## rocksalt-structured MgO, (111) film at 0% biaxial strain, space group Fm-3m
r²SCAN+rVV10 results
remark: not checked against measurements
mean bond length of Mg: 2.093 Å
shortest bond of Mg: 2.093 Å
effective coordination number of Mg: 6
largest displacement of Mg from its ideal site: 0.00 Å
largest displacement of O from its ideal site: 0.00 Å

## Cu_5 cluster adsorbed on Cu(100), lowest-lying isomer found, unreacted with the support
r²SCAN+rVV10 results
remark: this method missed its lab check; a larger cell may hold a lower, longer shape
binding energy per atom against isolated adatoms (positive if bound): 0.35 eV
energy to detach one atom as an isolated adatom: 0.39 eV
energy per atom relative to the bulk metal: 0.38 eV
binding energy per atom against free atoms (positive if bound): 3.76 eV
energy to split into adsorbed clusters of 3 and 2 atoms: 0.56 eV

## As2Se3 (C2/m), O in an interstitial position
DD-RSH-CAM results
remark: a lower state may be missing; this method missed its lab check
transition level above valence band (0/-2): 0.50 eV
transition level below conduction band (0/-2): 0.44 eV

## the gas-phase dissociative ionization e⁻ + WCl5(OH2) → WCl5 + H2O⁺ + 2 e⁻
ωB97M-V//ωB97X-D3(BJ) results
remark: not checked against measurements
thermochemical threshold energy at 0 K: 13.12 eV

## α-cristobalite SiO2 (101) with silanol number α_OH = 4.9 nm⁻² (single silanols), C atom (in C4H10Al; bonded to 3 H and C; 1.5 Å above the adsorbate-free surface's top heavy atom) of the adsorbed product of the step O-H* + AlEt3 → O-AlEt2* + C2H6, surface coverage 0.61 nm⁻²
HSE06 ΔSCF on r²SCAN+rVV10 geometries results
remark: not checked against measurements; the product may have lower forms
core-level C 1s binding-energy shift (relative to C bonded to 3 H and C in gaseous AlEt3): -0.88 eV

## LaF3(0001) surface, ligand transfer F* + SiCl(CH3)3 → Cl* + SiF(CH3)3, which hands Cl to a top La atom (originally bonded to 9 F), lateral cell area of 1.33 nm²
HSE06-D3(BJ)//r²SCAN+rVV10 results
remark: not checked against measurements; includes a rearrangement after desorption
desorption energy of the gaseous product: -0.20 eV

## O-terminated TiN(111) (1 ML of O on the sites of the next N layer, with H on one third of the O atoms), C atom (in C5H14AlO; bonded to 3 H and Al; one of 2 alike) of reacted AlMe2(OiPr) (turned into C5H14AlO (with H from the slab, on O)), surface coverage 1.08 nm⁻²
r²SCAN+rVV10 results
remark: an idealized termination; other products may be lower
bond length C-H: 1.10 Å
bond length C-Al: 1.97 Å
height above the adsorbate-free surface's top heavy atom: 2.7 Å

## Al-terminated θ-CuAl2(110) / C54 TiSi2(001) junction, listed from the bottom up, strained by up to 1.4%, each crystal's close-packed rows turned from the last one's by 1°, with a the shortest axis and c the longest
r²SCAN + Landauer transport results
remark: this method missed its lab check on sharp joins of pure metals; an idealized interface; may not be converged; a lower structure may exist
specific resistance: 3.89 fΩ m²
mean electron reflection probability (incident from the lower CuAl2): 79.2 %
mean electron reflection probability (incident from the upper TiSi2): 65.0 %
Landauer conductance per area: 0.1851 ×10¹⁵ S/m²